With r2SCAN, we obtain for Na2LiCuF6 (space group P21/c, monoclinic) an electrons per atom (filled shells, Cu 3d) of 8.7, a band centre from the valence band top (filled shells, Cu 3d) of -3.13 eV, an electrons per atom (filled shells, F 2p) of 5.7 and a band centre from the valence band top (filled shells, F 2p) of -1.80 eV.
With r2SCAN, we obtain for Ca2Pd3InGa4 (space group P-4m2, tetragonal) an electrons per atom (filled shells, Pd 4d) of 9.3, a band centre from the Fermi level (filled shells, Pd 4d) of -3.40 eV, an electrons per atom (filled shells, In 5s) of 1.0, a band centre from the Fermi level (filled shells, In 5s) of -6.27 eV, an electrons per atom (filled shells, In 5p) of 2.3 and a band centre from the Fermi level (filled shells, In 5p) of -3.54 eV.
Calculations on CsCd2F6 (space group P-31m, trigonal) with r2SCAN yield an electrons per atom (filled shells, Cs 5p) of 6.0, a band centre from the Fermi level (filled shells, Cs 5p) of -4.43 eV, an electrons per atom (filled shells, Cd 4d) of 9.8, a band centre from the Fermi level (filled shells, Cd 4d) of -5.27 eV, an electrons per atom (filled shells, F 2p) of 5.7 and a band centre from the Fermi level (filled shells, F 2p) of -1.67 eV.
Calculations on LaIr (space group Cmcm, orthorhombic) with r2SCAN yield an electrons per atom (filled shells, La 5d) of 2.1, a band centre from the Fermi level (filled shells, La 5d) of -2.27 eV, an electrons per atom (filled shells, La 4f) of 0.2, a band centre from the Fermi level (filled shells, La 4f) of -1.50 eV, an electrons per atom (filled shells, Ir 5d) of 8.1 and a band centre from the Fermi level (filled shells, Ir 5d) of -2.02 eV.
Calculations on RbBa2PuO6 (space group P21/c) with r²SCAN+U yield an electrons per atom (filled shells, Pu 5f) of 4.7, a band centre from the valence band top (filled shells, Pu 5f) of -1.64 eV, an electrons per atom (filled shells, O 2p) of 4.8 and a band centre from the valence band top (filled shells, O 2p) of -1.65 eV.
With r²SCAN+U+rVV10, we obtain for Tl3Cu2NiBr9 (space group P-3m1) an electrons per atom (filled shells, Tl 6s) of 2.0, a band centre from the Fermi level (filled shells, Tl 6s) of -3.37 eV, an electrons per atom (filled shells, Tl 6p) of 0.8, an electrons per atom (filled shells, Cu 3d) of 9.6, a band centre from the Fermi level (filled shells, Cu 3d) of -2.93 eV and an electrons per atom (filled shells, Ni 3d) of 8.4.
Calculations on Zn3Fe9(PO4)8 (space group P-1) with r²SCAN+U yield an electrons per atom (filled shells, Zn 3d) of 10, a band centre from the valence band top (filled shells, Zn 3d) of -5.76 eV, an electrons per atom (filled shells, Fe 3d) of 6.2, a band centre from the valence band top (filled shells, Fe 3d) of -3.22 eV, an electrons per atom (filled shells, P 3p) of 1.0 and a band centre from the valence band top (filled shells, P 3p) of -6.89 eV.
With r²SCAN+rVV10, we obtain for Y4BCl5 (space group C2/m, monoclinic) an electrons per atom (filled shells, Y 4d) of 1.8, a band centre from the Fermi level (filled shells, Y 4d) of -3.08 eV, an electrons per atom (filled shells, B 2p) of 2.6, a band centre from the Fermi level (filled shells, B 2p) of -1.63 eV, an electrons per atom (filled shells, Cl 3p) of 5.4 and a band centre from the Fermi level (filled shells, Cl 3p) of -6.41 eV.
With r2SCAN, we obtain for LaPdAu11 (space group C2/m, monoclinic) an electrons per atom (filled shells, La 5d) of 1.9, a band centre from the Fermi level (filled shells, La 5d) of -3.58 eV, an electrons per atom (filled shells, La 4f) of 0.2, a band centre from the Fermi level (filled shells, La 4f) of -2.60 eV, an electrons per atom (filled shells, Pd 4d) of 9.4 and a band centre from the Fermi level (filled shells, Pd 4d) of -2.64 eV.
With r²SCAN+rVV10, we obtain for PbTe (space group P63/mmc, hexagonal) an electrons per atom (filled shells, Pb 6s) of 1.9, a band centre from the valence band top (filled shells, Pb 6s) of -7.68 eV, an electrons per atom (filled shells, Pb 6p) of 1.8, an electrons per atom (filled shells, Te 5s) of 1.8, a band centre from the valence band top (filled shells, Te 5s) of -10.58 eV and an electrons per atom (filled shells, Te 5p) of 4.4.
Calculations on Na2PuO4 (space group Pbam, orthorhombic) with r²SCAN+U yield an electrons per atom (filled shells, Pu 6d) of 1.6, a band centre from the valence band top (filled shells, Pu 6d) of -3.69 eV, an electrons per atom (filled shells, Pu 5f) of 4.7, a band centre from the valence band top (filled shells, Pu 5f) of -1.99 eV, an electrons per atom (filled shells, O 2p) of 4.6 and a band centre from the valence band top (filled shells, O 2p) of -2.62 eV.
Calculations on BaCuFeCmO5 (space group P4mm, tetragonal) with r²SCAN+U yield an electrons per atom (filled shells, Ba 5p) of 5.9, a band centre from the valence band top (filled shells, Ba 5p) of -11.85 eV, an electrons per atom (filled shells, Cu 3d) of 9.2, a band centre from the valence band top (filled shells, Cu 3d) of -4.29 eV, an electrons per atom (filled shells, Fe 3d) of 5.7 and a band centre from the valence band top (filled shells, Fe 3d) of -6.06 eV.